Calculated properties

Formula; Case; Functional; Remark; Mean Born effective charge Z*aa of La [e]; ⟨Z*bb⟩ of La [e]; ⟨Z*cc⟩ of La [e]; Mean Born effective charge Z*aa of Ca [e]; ⟨Z*bb⟩ of Ca [e]; ⟨Z*cc⟩ of Ca [e]
perovskite CaTiO3 with 2 La for Ca and 1 Ca vacancy in 8 formula units; lowest arrangement found, stress-free, space group Pmm2, pseudocubic axes a ≤ b ≤ c; PBEsol on r2SCAN+rVV10 geometries; not checked against measurements; 3.85; 3.98; 4.45; 2.52; 2.56; 2.54